Formula	Space group	Case	Theory	Remark	Result
cubic MnCoAlSi	F-43m, #216	uniaxial strain ∥ [111]: -0.75%	r2SCAN	doubtful	density of electronic states g(E) within roughly 0.2 eV on either side of the Fermi level 0.614 states/eV per atom
monoclinic ordered MoSe1.75Te0.25	Pm, #6	+4.5% equibiaxial strain in (001), other strain components zero	PBE+D3(BJ)	-	harmonic average of the effective mass of holes over crystal directions 0.809 m_e; strain-induced change in total energy 49.17 meV/atom; average of the two in-plane principal stresses (tension taken as positive) 8.123 GPa